Formula, Space group, Case, Method, Remark, εs, experimental value
NaNCO, "R3m, no. 160", uniaxially strained by +2.4% along [0001], r²SCAN, -, 4, -
dolomite CaMgC2O6, R-3, -, PBEsol, -, 8, static permittivity 8 (dolomite)
BVO₄, "I-4, no. 82", uniaxially strained by -0.8% along [110], PBEsol, -, 7, -
InGaAlP₃, "Imm2, no. 44", "(001) plane strained biaxially by +3%, remaining dimensions unchanged", PBEsol, doubtful, 13, -
PbTiO3, Amm2, -, PBEsol, doubtful, 201, "PbTiO3 (tetragonal perovskite, P4mm): static permittivity 200 (298 K)"
ordered Sc₀.₅In₀.₅N, "P3m1, no. 156", -, PBEsol, -, 13, -
cubic rubidium hexabromostannate, -, pressurized to 4 GPa, PBEsol, doubtful, 7, -
GeSi₂N₄, "P2₁/m, no. 11", -, PBEsol, -, 9, -